Formula	System	Functional	Remark	Result
polar orthorhombic Hf$_{0.75}$Zr$_{0.25}$O$_2$ with Si substituting for 6.25% of the cations	stress-free, one Hf$_{23}$Zr$_7$Si$_2$O$_{64}$ SQS, monodomain, 1 = long axis, 3 = polarization direction with fluorite as the nonpolar reference	DFT (r2SCAN)	not checked against measurements	piezoelectric constant d33,f of a clamped film (along c) -6.49 pm/V
polar orthorhombic Hf$_{0.5}$Zr$_{0.5}$O$_2$ with Sn substituting for 6.25% of the cations	Hf$_{15}$Zr$_{15}$Sn$_2$O$_{64}$ SQS (one configuration), (111) film, in-plane strain -2% biaxial, single domain, long axis labelled 1, polarization axis labelled 3 with its sense taken from the fluorite parent	DFT (r2SCAN)	not checked against measurements	piezoelectric constant d33,f of a clamped film (along its normal) -3.48 pm/V
w-GaN:Lu with Lu at 33.3% of cation sites	(0001) layer biaxially strained by +2%, one quasi-random Ga$_{32}$Lu$_{16}$N$_{48}$ structure, one polar domain	DFT (LDA)	the same calculation in r2SCAN+rVV10 missed its lab check	piezoelectric constant d33,f of a clamped film (along its normal) 12.29 pm/V
Si,Ti-codoped polar orthorhombic HfO$_2$ (Pca2₁) with 6.25% Si and 6.25% Ti on the cation sites	stress-free, one Hf$_{28}$Si$_2$Ti$_2$O$_{64}$ SQS, monodomain, 1 = long axis, 3 = polarization direction with fluorite as the nonpolar reference	DFT (LDA)	not checked against measurements; the polar phase is strongly distorted	piezoelectric constant d33,f of a clamped film (along c) -6.89 pm/V
w-GaN:Cr with Cr at 4.17% of cation sites	σ = 0, monodomain, single SQS configuration, Ga$_{46}$Cr$_2$N$_{48}$	hybrid DFT (HSE06)	the same calculation in r2SCAN+rVV10 missed its lab check	piezoelectric constant d33,f of a clamped film (along c) 2.20 pm/V